First-principles data

Si(110), with one H on each top Si atom, etch step (*Si)(*SiH)2SiH + CF2(g) → (*Si)(*SiH)SiH-CF2-*SiH (CF2 inserting into the Si-Si chain bond), 1.25 nm² cell; r2SCAN+rVV10; difference in outward supercell dipole between the transition state and the starting surface (TS minus surface): 0.01 e Å; q_Hirshfeld(reacting C, TS): 0.12 e; outward dipole moment of the cell with the products adsorbed, relative to the unreacted surface: -0.27 e Å
H-terminated Ge(111) (one H per surface Ge atom), etch step (*Ge)3GeH + HF(g) + NH3(g) → (*Ge)3GeF + H2(g) + NH3(g) (HF replacing H, with NH3 as the proton's relay), in-plane cell area of 1.25 nm²; r2SCAN+rVV10; difference in outward supercell dipole between the transition state and the starting surface (TS minus surface): 0.62 e Å; q_Hirshfeld(reacting Ge, TS): 0.16 e; q_Hirshfeld(reacting F, TS): -0.26 e; q_Hirshfeld(reacting N, TS): -0.11 e; outward dipole difference per cell, μ_final − μ_initial, between the surfaces after and before the step, with any gaseous product desorbed: -0.22 e Å
OH-terminated amorphous SiO2 (4.1 OH nm⁻²), etch step (*O)3SiF + H2(g) → (*O)2SiHF + *OH (H2 breaking the Si-O back bond), attack on the 1.63 Å bond of the Si with pre-reaction bonds to F (1.58 Å) and O (1.60, 1.61, 1.63 Å), in a cell of 1.45 nm²; r2SCAN+rVV10 (remark: one patch of a glass that a learned potential made; one site of one small amorphous model; the reference surface relaxed to a lower form; the surface is metastable, as it has a lower form); outward dipole moment of the cell with the products adsorbed, relative to the unreacted surface: 0.24 e Å
H-terminated Si0.5Ge0.5(100)-(2×1) with one H per dimer atom, etch step (*GeH)(*Si)2SiH + HF(g) → (*GeH)(*Si)SiHF + *SiH (HF breaking the Si-Si back bond), Si site with initial bond lengths Si–H 1.49 Å, Si–Si 2.35 and 2.36 Å, Si–Ge 2.46 Å, cleavage of the 2.36 Å bond, 1.22 nm² surface cell; r2SCAN+rVV10 (remark: one random arrangement of the alloy); difference in outward supercell dipole between the transition state and the starting surface (TS minus surface): -0.09 e Å; q_Hirshfeld(reacting F, TS): -0.20 e; q_Hirshfeld(reacting H, TS): 0.01 e; outward dipole moment of the cell with the products adsorbed, relative to the unreacted surface: -0.11 e Å